DFT results

Compound & Symmetry & experiment & Functional & Result \\
\hline
TaK$_2$RbSe$_4$ & I-42m & - & HSE06 & calculated smallest valence-to-conduction band separation at the same k-point 2.81 eV; calculated band gap with SOC 2.75 eV; calculated smallest direct gap including spin–orbit coupling (SOC) 2.75 eV \\
BaTa$_{2}$O$_{6}$ & C2/m & BaTa2O6 (orthorhombic): band gap = 4.1 eV; BaTa2O6 (tetragonal, P4/mbm): band gap = 3.8 eV & HSE06 & calculated smallest valence-to-conduction band separation at the same k-point 5.73 eV; calculated band gap with SOC 5.58 eV; calculated smallest direct gap including spin–orbit coupling (SOC) 5.72 eV \\
Ta$_{3}$W(PO$_{4}$)$_{6}$ & R3 & - & HSE06 & calculated smallest valence-to-conduction band separation at the same k-point 1.46 eV \\
Fr2LiSbBr6 & Fm-3m & - & HSE06 & calculated smallest valence-to-conduction band separation at the same k-point 3.46 eV; calculated band gap with SOC 2.92 eV; calculated smallest direct gap including spin–orbit coupling (SOC) 3.36 eV \\
C$_{8}$H$_{2}$Cu$_{2}$N$_{12}$O & C2/c & - & HSE06 & calculated smallest valence-to-conduction band separation at the same k-point 3.63 eV \\
ThS3 & P21/m & - & HSE06 & calculated smallest valence-to-conduction band separation at the same k-point 2.86 eV; calculated band gap with SOC 2.84 eV; calculated smallest direct gap including spin–orbit coupling (SOC) 2.86 eV \\
NaPuCl$_{5}$ & C2/c & - & HSE06 & calculated smallest valence-to-conduction band separation at the same k-point 2.38 eV \\
La$_{2}$CoO$_{5}$ & P1 & - & HSE06 & calculated smallest valence-to-conduction band separation at the same k-point 1.71 eV \\